DFT results

At the DFT (r2SCAN) level, EuIrP (space group P213) shows a stiffness matrix element C11 of 144 GPa, a stiffness matrix element C12 of 103 GPa and a stiffness matrix element C44 of 43.1 GPa. According to DFT (r2SCAN), Nb4ZnC2 (space group Cmcm) (remark: metallic, and in good metals electrons carry most of the heat) has a ratio of bulk to shear moduli (K/G) of 1.95, a longitudinal speed of sound of 6.84 km s⁻¹, a vt of 3.78 km s⁻¹, a mean sound velocity vm of 4.21 km s⁻¹, a ΘD of 521 K and a κ_min of 1.4 W m⁻¹ K⁻¹. According to r2SCAN+rVV10, C11H7Cl3N2O (space group P-1, no. 2) has a valence-band separation Ev1 − Ev2 of 0.02 eV. At the DFT (r2SCAN) level, ZnMo3Ti4 (space group Pmmm, no. 47) shows a stiffness matrix element C44 of 55.6 GPa, a stiffness matrix element C55 of 23.4 GPa and a stiffness matrix element C66 of 52.9 GPa. At the DFT (r2SCAN) level, K2ZrO3 (space group Pnma) shows a stiffness matrix element C11 of 147 GPa, a stiffness matrix element C12 of 14.4 GPa, a stiffness matrix element C13 of 33.2 GPa, a stiffness matrix element C22 of 88.8 GPa, a stiffness matrix element C23 of 36.0 GPa and a stiffness matrix element C33 of 63.2 GPa. According to DFT (r2SCAN), InZnSr4 (space group P4/mmm, no. 123) has a Bader partial charge averaged over Sr sites of 1.01 e, a Bader partial charge averaged over Zn sites of -2.11 e and a Bader partial charge averaged over In sites of -1.95 e. According to hybrid DFT (HSE06), CuPbRbF6 (space group Imma, no. 74) has a calculated direct band gap of 1.53 eV and a calculated band gap with SOC of 1.52 eV. At the r2SCAN+rVV10 level, HfNaRbBr6 (space group P-31c, no. 163) shows an in-plane (ab) electron effective mass of 7.3 mₑ and an effective mass of electrons along the crystallographic c axis of 9.1 mₑ. At the DFT (r2SCAN) level, Co15Fe2Sc2 (space group R-3m, no. 166) shows an average volume per atom of 12.2 Å3/atom. According to DFT (r2SCAN), SrMg2WN4 (space group Pmn21) has an electron effective mass me* along the a direction of 0.82 mₑ, an effective mass of electrons along the crystallographic c axis of 0.92 mₑ and an electron effective mass along the b axis of 1.2 mₑ. At the DFT (r2SCAN) level, Sc3PdN (space group Cmcm) shows a ρλ figure of merit along the worst transport axis of 44.1 ×10⁻¹⁶ Ω m² and a transport spin polarisation of 22 %. At the r2SCAN shifted to the HSE06 gap level, Bi2W3O16Te2 (space group C2/c, no. 15) shows an absorption threshold for vertical transitions at α = 1 μm⁻¹ of 4.22 eV, a calculated E_onset − Eg of 0.02 eV, an absorption threshold for vertical transitions at α = 10 μm⁻¹ of 4.37 eV, a direct-transition absorption coefficient α(589 nm) of 0.00 per μm and a photovoltaic efficiency limit of a 0.5 μm film from direct optical transitions of 0.0 %. According to DFT (r2SCAN), Ga5Y2 (space group C2/m, no. 12) has a ρλ figure of merit along the worst transport axis of 33.4 ×10⁻¹⁶ Ω m². At the DFT (r2SCAN) level, HgPb2SrF8 (space group Pmmm, no. 47) shows a ΔEf of -2.74 eV/atom. At the DFT (r2SCAN) level, ScAg3Al2 (space group P63/mmc) shows an ε2 at 3 eV excluding the intraband (Drude) term of 12 and an ε2 at 5 eV excluding the intraband (Drude) term of 5.6. At the DFT (r2SCAN) level, Ba2CaMg9 (space group R-3m) shows a spectral width of the hyperbolic regime of 0.00 eV and an average interband ε₂ between 800 and 2500 nm of 43. At the hybrid DFT (HSE06) level, CuAmOSe (space group P4/nmm) shows a calculated direct band gap of 1.02 eV. According to r2SCAN+rVV10, C10H18Cl4CuN4 (space group P-1) has a nearest-neighbour bond length d(N–H) of 1.02 Å, a nearest-neighbour bond length d(H–C) of 1.07 Å, a nearest-neighbour bond length d(N–C) of 1.34 Å, a nearest-neighbour bond length d(H–Cl) of 2.14 Å and a nearest-neighbour bond length d(Cu–Cl) of 2.23 Å. According to DFT (r2SCAN), Bi4Rh6Sr (space group P-6m2, no. 187) has a spectral reflectance R(λ) at 450 nm of 48 %, a spectral reflectance R(λ) at 550 nm of 54 %, a spectral reflectance R(λ) at 633 nm of 54 % and a spectral reflectance R(λ) at 650 nm of 54 %. At the r2SCAN+rVV10 level, Ge2SiSe6 (space group C2/c, no. 15) shows a hole eff. mass (10° from bc-plane normal) of 0.97 mₑ, a m*h,b of 1.0 mₑ and a hole effective mass at 10° from the c axis of 3.5 mₑ. At the r2SCAN+rVV10 level, C2H5CuO4P (space group P21/c, no. 14) shows a number of electrons in occupied 3p states per P atom of 1.3, a centroid of the occupied P 3p PDOS (E_VBM = 0) of -5.70 eV, a number of electrons in occupied 2p states per O atom of 5.1 and a centroid of the occupied O 2p PDOS (E_VBM = 0) of -3.74 eV. At the DFT (r2SCAN) level, ZnCuCoLa2 (space group P21/m, no. 11) shows a real part of the dielectric function at 633 nm of -5.1 and an absorptive part ε2 of the complex permittivity for 633 nm light of 23. At the r2SCAN+rVV10 level, MgCu2Br4 (space group I-42m, no. 121) shows an in-plane (ab) electron effective mass of 0.28 mₑ and an effective mass of electrons along the crystallographic c axis of 0.29 mₑ. According to hybrid DFT (HSE06), Ag3SF (space group P21/c, no. 14) has a calculated direct band gap of 0.93 eV and a calculated band gap with SOC of 0.93 eV. According to DFT (r2SCAN), CuLaPF (space group P4/nmm, no. 129) has a rigidity modulus of 61.3 GPa, a Young modulus of 156 GPa, a Poisson's ratio ν of 0.27, a density of 6.36 g/cm3, a bulk modulus under hydrostatic loading of 112 GPa and a universal elastic anisotropy index of 0.27. According to DFT (r2SCAN), SnMgEr (space group I4/mmm, no. 139) has a ρλ figure of merit along the worst transport axis of 55.2 ×10⁻¹⁶ Ω m². According to r2SCAN shifted to the HSE06 gap, orthorhombic dicalcium germanide has a zero-frequency electronic refractive index of 3.59, an optical dielectric constant of 12.9, a refractive index at 589 nm of 4.69, an optical anisotropy Δn in the long-wavelength limit of 0.126, a Δn at 589 nm of 0.972 and an absorption threshold for vertical transitions at α = 1 μm⁻¹ of 1.16 eV. At the r2SCAN+rVV10 level, TlSbBr4 (space group C2/c, no. 15) shows a main component Vzz of the EFG tensor at Tl of 6.06 ×10²¹ V/m², an asymmetry parameter of the electric field gradient at Tl of 0.73, a main component Vzz of the EFG tensor at Sb of -15.7 ×10²¹ V/m², an asymmetry parameter of the electric field gradient at Sb of 0.24, a Sb quadrupolar coupling magnitude of 206 MHz and a max. NQR freq. (Sb) of 61.1 MHz. At the DFT (r2SCAN) level, ZnNiLa (space group P-62m, no. 189) shows a ΔEf of -0.35 eV/atom. According to DFT (r2SCAN), CuPtRh6 (space group C2/m, no. 12) has a ΔEf of 0.01 eV/atom. At the r2SCAN+rVV10 shifted to the HSE06 gap level, URb4S5 (space group I4, no. 79) shows a calculated E_onset − Eg of 0.32 eV, an absorption threshold for vertical transitions at α = 10 μm⁻¹ of 2.58 eV, a direct-transition absorption coefficient α(589 nm) of 0.00 per μm and a photovoltaic efficiency limit of a 0.5 μm film from direct optical transitions of 9.6 %. According to DFT (r2SCAN), Pt2YLiGe2 (space group P-3m1, no. 164) has a Bader partial charge averaged over Li sites of 0.86 e, a Bader partial charge averaged over Y sites of 1.86 e, a Bader partial charge averaged over Pt sites of -1.44 e and a Bader partial charge averaged over Ge sites of 0.08 e.